Hf3V8In (R3m, rhombohedral); r2SCAN; shear modulus: 47.5 GPa; Young's modulus: 125 GPa; Poisson ratio: 0.31; density: 8.81 g/cm³; hydrostatic bulk modulus: 112 GPa; universal anisotropy index: 0.03
ErYO2(CN2) (P3m1, trigonal); r2SCAN; nearest neighbours (C–N): 1.23 Å; nearest neighbours (Er–O): 2.20 Å; nearest neighbours (Y–O): 2.22 Å
KTl3Co2Cl8 (P-3m1, trigonal); r²SCAN+U+rVV10; electron density of states mass: 11 m_e; effective density of conduction states at 300 K: 8.8e+20 per cm³; distance to the next conduction band of its spin: 0.00 eV; hole mass: 9.7 m_e; hole density of states mass: 9.1 m_e; effective density of valence states at 300 K: 6.9e+20 per cm³
BaSr2Zn2Ge2 (R-3m); r²SCAN+rVV10; volume: 30.5 Å³ per atom